PBEsol ΔSCF on r²SCAN+rVV10 geometries predicts that a surface O atom (bonded to 2 La, and to C of the adsorbate; 1.6 Å above the adsorbate-free surface's top heavy atom) beside reacted hexafluorobutadiene (split into 3 × F (on La) and C4F3 (on La and O)) on pristine (0001) facet of hexagonal-phase La₂O₃ (at a coverage of 0.83/nm²) (remark: its lab check passed, but had no case like this; the substrate's O line converged slowly; other products may be lower; a little less sure, as it converged slowly) has an O 1s BE shift from the substrate signal of 4.32 eV.
HSE06 ΔSCF predicts that an O atom (bonded to 1 H at 1.01 Å, 2 Hf at 2.27 to 2.33 Å and 1 In at 2.36 Å; bonded to the added H; 0.5 Å into the amorphous HfO2 from the interface) at an O vacancy with added 2 H (charge +4; at the interface) in a stack of amorphous HfO2 on amorphous In3GaZn2O8 (remark: atoms' shifts narrowly missed their lab check; one small model of the interface; includes a wider rearrangement of the stack; the passivant doesn't stay bonded at the defect) has a ΔBE(O 1s) vs. the interior mean of defect-free amorphous HfO₂ of 1.90 eV.
HSE06 ΔSCF on r²SCAN geometries gives an O atom (of a hydroxyl; neighbours Ga at 1.93 Å (which has 4 O), Zn at 2.07 Å (4 O), Zn at 2.31 Å (5 O); H at 0.969 Å; 0.97 Å from the defect) at interstitial H (charge +1; as a hydroxyl; nearest metals Ga at 2.5 Å, Zn at 2.6 Å, Zn at 2.9 Å, Zn at 2.9 Å and Zn at 3.0 Å) in amorphous oxide of Ga and Zn in the atomic ratio 1:5 (remark: a learned potential made the glass; without the cell's charged background, about 0.2 eV higher per unit of positive charge) an oxygen 1s core-level binding energy minus its mean value in the film without defects of 2.30 eV.
LAK ΔSCF on r²SCAN geometries gives an O atom (of a hydroxyl; neighbours Zn at 1.99 Å (which has 4 O), Zn at 2.03 Å (4 O), Zn at 2.12 Å (6 O); H at 0.986 Å; 0.99 Å from the defect) at interstitial H (charge +1; as a hydroxyl; nearest metals Zn at 2.3 Å, Zn at 2.4 Å, In at 2.5 Å, Zn at 2.5 Å and Zn at 2.6 Å) in amorphous oxide of In and Zn in the atomic ratio 1:2 (remark: a learned potential made the glass; without the cell's charged background, about 0.2 eV higher per unit of positive charge) an oxygen 1s core-level binding energy minus its mean value in the film without defects of 1.47 eV.
HSE06 ΔSCF on r²SCAN geometries predicts that the Hf_Ga-In_Ga associate in monoclinic gallium(III) oxide (charge +1, on the Ga site with 6 O at 1.94 to 2.07 Å, atom: O with 2 Ga at 1.88 to 2.12 Å, 1 Hf at 2.15 Å and 1 In at 2.19 Å, 2.1 Å from the defect) (remark: such values missed their lab check) has a ΔE_B(O 1s) relative to the same site in the perfect lattice of 0.44 eV and an O 1s core-level binding energy shift relative to the average over O sites in the perfect crystal of 0.55 eV.
r²SCAN ΔSCF predicts that an O atom (of a hydroxyl; neighbours Ga at 1.94 Å (which has 3 O), Ga at 2.03 Å (6 O), Zn at 2.10 Å (5 O); H at 1.019 Å; 1.02 Å from the defect) at interstitial H (charge -1; as a hydroxyl; nearest metals Zn at 2.5 Å, Ga at 2.5 Å, Ga at 2.6 Å, Ga at 2.6 Å and Ga at 2.8 Å) in amorphous oxide of Ga and Zn in the atomic ratio 5:1 (remark: a learned potential made the glass; metals trap two of the electrons; without the cell's charged background, about 0.2 eV higher per unit of positive charge) has an oxygen 1s core-level binding energy minus its mean value in the film without defects of 0.49 eV.
r²SCAN ΔSCF on HSE06 geometries predicts that an added O atom (bonded to 2 Si at 1.61 to 1.62 Å with an angle of 160°; 7.9 Å into the Si from the interface) at interstitial O (charge 0; 7.9 Å into the Si from the interface) in a stack of Si(110)–SiO₂ interface (remark: atoms' shifts narrowly missed their lab check; one small model of the interface; includes this model's interface dipole) has a ΔBE(O 1s) vs. the interior mean of defect-free amorphous SiO₂ of -1.69 eV.
HSE06 ΔSCF on HSE06+D3(BJ) geometries gives an O atom (bonded to 4 Hf at 2.02 to 2.70 Å; 2.3 Å from the defect's centre; 4.7 Å into the amorphous HfO2 from the interface) at an O vacancy (charge 0; 5.1 Å into the amorphous HfO2 from the interface) in a stack of monolayer MoS₂ capped with amorphous HfO₂ (remark: atoms' shifts narrowly missed their lab check; one small model of the interface) a ΔBE(O 1s) vs. the interior mean of defect-free amorphous HfO₂ of 0.35 eV.
PBEsol ΔSCF on r²SCAN geometries gives B on Be's site next to Li on Be's site in wurtzite BeO in P63mc (charge 0, atom: O with 1 B at 1.45 Å, 2 Be at 1.66 to 1.67 Å and 1 Li at 1.86 Å, 1.4 Å from the defect) (remark: such values missed their lab check) an O 1s core-level shift relative to the perfect crystal of 0.40 eV.
PBEsol ΔSCF on r²SCAN+rVV10 geometries gives an O atom (in Br2HOTi; bonded to H and Ti, and to Ti of the surface) of the adsorbed product of the step O-TiBr3* + H2O → O-TiBr2(OH)* + HBr (earlier: TiBr4 binds at O-H and loses Br as HBr) on hydroxylated anatase TiO2(001), with 4.7 terminal OH per nm² (coverage 0.78 per nm²) (remark: not checked against measurements; the real surface's full reconstruction is left out; the product may have lower forms) a shift in O 1s core ionisation energy relative to oxygen attached to 2 H in H₂O gas of -2.66 eV.
r²SCAN ΔSCF predicts that the Sc_Mg-Va_Mg associate in rock-salt magnesium oxide (charge -1, atom: O with 4 Mg at 2.00 to 2.11 Å and 1 Sc at 2.03 Å, 2.0 Å from the defect) (remark: such values missed their lab check) has an O 1s core-level shift relative to the perfect crystal of -0.67 eV, an O 1s BE shift due to initial-state effects, relative to the perfect lattice of -0.46 eV and a final-state relaxation contribution to the O 1s BE shift from the perfect-lattice value of -0.21 eV.
PBEsol ΔSCF on HSE06 geometries gives an O atom (bonded to 1 P at 1.70 Å and 2 Al at 1.93 to 1.94 Å; bonded to the added P; 0.9 Å into the amorphous Al2O3 from the interface) at P on In's site (charge 0; 0.4 Å into the InP from the interface) in a stack of In-terminated InP(001)/Al₂O₃ heterostructure (remark: atoms' shifts narrowly missed their lab check; one small model of the interface; this charge may be bound only by the small cell) a ΔBE(O 1s) vs. the interior mean of defect-free amorphous Al₂O₃ of 0.58 eV, an O 1s core-level shift in the initial-state approximation, relative to the average for atoms inside the amorphous Al₂O₃ in the absence of the defect of 1.40 eV and a total minus initial-state O 1s BE shift, both measured from the mean line inside the amorphous Al₂O₃ with the defect absent of -0.82 eV.
PBEsol ΔSCF on r²SCAN geometries predicts that the Si_Hf-Ta_Hf associate in monoclinic hafnia (charge +1, atom: O with 1 Si at 1.70 Å and 3 Hf at 2.37 to 2.79 Å, 1.7 Å from the defect) (remark: such values missed their lab check) has a ΔE_B(O 1s) relative to the same site in the perfect lattice of 0.50 eV and an O 1s core-level binding energy shift relative to the average over O sites in the perfect crystal of 0.74 eV.
HSE06 ΔSCF predicts that an O atom (bonded to 2 Si at 1.64 Å with an angle of 123°; 5.3 Å from the defect's centre; 3.8 Å into the amorphous SiO2 from the interface) at interstitial H (charge +1; at the interface) in a stack of 4H-SiC(112̄0) surface covered with nitrided SiO₂ (remark: atoms' shifts narrowly missed their lab check; one small model of the interface) has a ΔBE(O 1s) vs. the interior mean of defect-free amorphous SiO₂ of 0.48 eV.
r²SCAN ΔSCF on r²SCAN+rVV10 geometries predicts that an O atom (in ClMoO2; bonded to Mo; one of 2 alike) of the adsorbed product of the step C-H* + MoO2Cl2 → C-MoO2Cl* + HCl on diamond(111), with one H on each top C atom (at a coverage of 1.14/nm²) (remark: not checked against measurements; the product may have lower forms; less sure, as electrons probably drifted into a level that the hole pulls down) has an O 1s BE shift (reference: O attached to Mo in MoO₂Cl₂ vapor) of -3.44 eV and a screening contribution to the O 1s binding energy shift with respect to O bound to Mo in gaseous MoO₂Cl₂ of -2.12 eV.
LAK ΔSCF on r²SCAN geometries gives an O atom (neighbours Ga at 1.89 Å (which has 5 O), Zn at 1.96 Å (3 O), Zn at 1.97 Å (4 O), Zn at 2.02 Å (4 O); 2.76 Å from the defect) at an O vacancy holding one H (charge +1; as H on metal; the missing O was bonded to 1 Ga and 2 Zn; nearest metals Ga at 1.7 Å, Zn at 1.9 Å, Zn at 3.3 Å, Zn at 3.3 Å and Ga at 3.3 Å) in amorphous oxide of Ga and Zn in the atomic ratio 1:2 (remark: not checked against measurements; a learned potential made the glass; without the cell's charged background, about 0.2 eV higher per unit of positive charge) an oxygen 1s core-level binding energy minus its mean value in the film without defects of 0.04 eV.
r²SCAN ΔSCF gives an O atom (neighbours Ga at 1.86 Å (which has 3 O), In at 2.06 Å (5 O), In at 2.11 Å (5 O); 2.39 Å from the defect) at an O vacancy (charge 0; the missing O was bonded to 2 In and 1 Ga; nearest metals Ga at 1.6 Å, In at 1.9 Å, In at 2.6 Å, Ga at 3.1 Å and In at 3.6 Å) in amorphous oxide of In and Ga in the atomic ratio 2:1 (remark: not checked against measurements; a learned potential made the glass) an oxygen 1s core-level binding energy minus its mean value in the film without defects of -0.26 eV.
r²SCAN ΔSCF on r²SCAN+rVV10 geometries predicts that an O atom (bonded to 2 O) of intact adsorbed O3 on beta-Si₃N₄ (101̄0) (clean surface) (at a coverage of 0.76/nm²) (remark: not checked against measurements; a bond of the surface opens; less sure, as electrons probably drifted into a level that the hole pulls down) has an O 1s core-level shift relative to O bonded to 2 O in gas-phase O₃ of -7.06 eV and a final-state relaxation contribution to the O 1s core-level shift, referenced to O bonded to 2 O in the free O₃ molecule of -3.10 eV.
PBEsol ΔSCF on r²SCAN+rVV10 geometries gives an O atom (bonded to O, and to 2 Zr of the surface) of intact adsorbed O3 on clean m-ZrO₂(1̄11) (at a coverage of 0.75/nm²) (remark: not checked against measurements; less sure, as electrons probably drifted into a level that the hole pulls down) an O 1s core-level shift with respect to O bound to another O in gaseous O₃ of -4.78 eV.
r²SCAN ΔSCF on r²SCAN+rVV10 geometries gives an O atom (in a molecule with no bond to the surface; bonded to C; one of 3 alike) of intact adsorbed tricarbonyl(1,3-cyclohexadiene)ruthenium on hydroxylated α-Al2O3(0001), with 15.3 bridging OH per nm² (coverage 0.73 per nm²) (remark: not checked against measurements) a core-level O 1s binding-energy shift (relative to O bonded to C in gaseous Ru(chd)(CO)3) of -0.89 eV, an initial-state part of the O 1s shift (relative to O bonded to C in gaseous Ru(chd)(CO)3) of -0.13 eV and a final-state (screening) part of the O 1s shift (relative to O bonded to C in gaseous Ru(chd)(CO)3) of -0.76 eV.
r²SCAN ΔSCF gives the Y_Hf-Hᵢ associate in HfZrO₄ (HZO) in Pc, #7 (polar orthorhombic phase, Hf and Zr in alternate (001) planes, charge -2, atom: O with 2 Zr at 2.08 to 2.32 Å, 1 Hf at 2.18 Å, 1 Y at 2.23 Å and 2 O at 2.42 to 2.44 Å, 2.2 Å from the defect) (remark: such values missed their lab check) a ΔE_B(O 1s) relative to the same site in the perfect lattice of -0.45 eV, an O 1s core-level binding energy shift relative to the average over O sites in the perfect crystal of -0.67 eV, an initial-state O 1s binding-energy shift with respect to the corresponding site in the pristine crystal of -0.40 eV and a screening contribution to the O 1s binding-energy shift with respect to the corresponding site in the pristine crystal of -0.05 eV.
PBEsol ΔSCF on HSE06 geometries predicts that an O atom (bonded to 3 Al at 1.72 to 1.88 Å; 3.5 Å from the defect's centre; 2.8 Å into the amorphous Al2O3 from the interface) at a Ga dangling bond (backed by two As and one O) with added F (charge 0; at the interface) in a stack of Al₂O₃ film on a cation-terminated (001) In₀.₅Ga₀.₅As substrate (remark: atoms' shifts narrowly missed their lab check; one small model of the interface; the alloy is an ordered stand-in) has an O 1s core-level shift relative to the same atom in the defect-free structure of -0.24 eV, an O 1s initial-state shift referenced to the same atom without the defect of -0.38 eV and a final-state relaxation contribution to the O 1s BE shift vs. the same atom with no defect of 0.14 eV.
LAK ΔSCF on r²SCAN geometries predicts that an O atom (of a hydroxyl; neighbours Zn at 2.03 Å (which has 3 O), Zn at 2.10 Å (3 O), Zn at 2.10 Å (4 O); H at 1.010 Å; 1.01 Å from the defect) at interstitial H (charge -1; as a hydroxyl; nearest metals Zn at 2.5 Å, Ga at 2.7 Å, Zn at 2.7 Å, In at 2.9 Å and In at 2.9 Å) in amorphous phase of In-Ga-Zn-O with 2:1:3 cation stoichiometry (remark: a learned potential made the glass; it may ionize in a larger cell; metals trap two of the electrons, and in HSE06 such forms are almost never as stable as charge +1; includes a lasting rearrangement of the glass; without the cell's charged background, about 0.2 eV higher per unit of positive charge) has an oxygen 1s core-level binding energy minus its mean value in the film without defects of 0.71 eV.
LAK ΔSCF on r²SCAN geometries predicts that an O atom (of a hydroxyl; neighbours Ga at 2.11 Å (which has 6 O), In at 2.27 Å (6 O), In at 2.57 Å (6 O); H at 0.974 Å; 0.97 Å from the defect) at interstitial H (charge +1; as a hydroxyl; nearest metals Ga at 2.4 Å, In at 2.6 Å, In at 2.7 Å, In at 2.8 Å and In at 3.1 Å) in amorphous oxide of In and Ga in the atomic ratio 3:1 (remark: a learned potential made the glass; without the cell's charged background, about 0.2 eV higher per unit of positive charge) has an oxygen 1s core-level binding energy minus its mean value in the film without defects of 1.28 eV.